[ωB97M-V//PBE0-D3(BJ)] gas-phase reaction TeH(NEtMe) → Te + HNEtMe (remark: not checked against measurements; the products need a change of spin): one-step enthalpic barrier at 298 K = 138.7 kJ/mol, one-step free-energy barrier, ΔG‡, at T = 298 K and p = 1 bar = 141 kJ/mol, one-step free-energy barrier, ΔG‡, at T = 500 K and p = 1 bar = 142 kJ/mol, one-step free-energy barrier, ΔG‡, at T = 700 K and p = 1 bar = 144 kJ/mol
[r2SCAN + defect scattering theory] MoSi₂ (I4/mmm), off-center B on Mo's site (remark: not checked against measurements; only the initial slope, as a whole at.% may add far less): direction-averaged residual resistivity per atomic percent in the dilute limit = 147 μΩ cm per at.%, a-axis residual resistivity per atomic percent in the dilute limit = 170 μΩ cm per at.%, out-of-plane (c-axis) residual resistivity per at.%, dilute limit = 100 μΩ cm per at.%
[harmonic transition-state theory on r2SCAN+rVV10//rev-vdW-DF2] the reaction Rh(acac)(CO)2* → Rh(acac)(CO)* + CO* on Rh(111), acac: acetylacetonate (remark: the same calculation in rev-vdW-DF2 missed its lab check on barriers; the slab's lower magnetic state isn't used): log₁₀ of the forward rate constant kf (s⁻¹) at 200 °C = 10.6, log₁₀ of the forward rate constant kf (s⁻¹) at 300 °C = 11.1, log₁₀ of the forward rate constant kf (s⁻¹) at 400 °C = 11.4, 300 °C reverse rate constant per site at unit coverages, log10(k/s⁻¹) = 9.9, base-10 logarithm of the reactive sticking coefficient at 300 °C = 0.0
[LAK with a full core hole on r2SCAN geometries] amorphous multicomponent oxide with In, Ga and Zn cations in a mole ratio of 1:3:6, O atom (neighbours Ga at 1.89 Å (which has 5 O), Zn at 1.98 Å (4 O), In at 2.11 Å (6 O), Zn at 2.48 Å (6 O)), defect-free, melt-quenched sample 4, broadened by 1 eV, energy scale aligned to the experimental peak of ZnO (remark: not checked against measurements; a learned potential made the glass): O K-edge σ_abs at peak 1 of 3 = 1.18 Mb, maximum cross-section σ_max of O K-edge absorption peak 2 of 3 = 0.94 Mb, oxygen K-edge X-ray absorption cross section at peak 3 of 3 = 0.52 Mb
[RPBE + defect scattering theory] Nb (Im3̄m), substitutional antimony dopant (Sb_Nb): dilute-limit defect resistivity per at.% = 5.79 μΩ cm per at.%
[rev-vdW-DF2] BF₃ on Ta-ended bare θ-TaN(0001), non-dissociative adsorption, θ = 1.12 nm⁻² (remark: the surface is metastable, as it has a lower form): shortest B_ads–Ta_surf bond distance = 2.51 Å
[HSE06 on r2SCAN+rVV10 geometries] Ga-doped antipolar orthorhombic Pbca HfO₂ with 18.8% Ga on the cation sites and 4.69% charge-compensating O vacancies on the O sites, unstressed, disorder represented by a single Hf₂₆Ga₆O₆₁ quasirandom cell (remark: not checked against measurements): E − E_Pca2_1 = -2.2 meV per formula unit
[a collision-limit estimate on r2SCAN-D4//PBE0-D3(BJ) with Lindemann falloff] gas-phase reaction Al(dmap)(CH3)2 → Al(dmap)(CH3) + CH3, dmap: 1-dimethylamino-2-propoxide (remark: not checked against measurements): log10(k_max / s⁻¹) at 300 °C in 100 Pa N₂, with k_max an upper bound on the rate constant = -12.2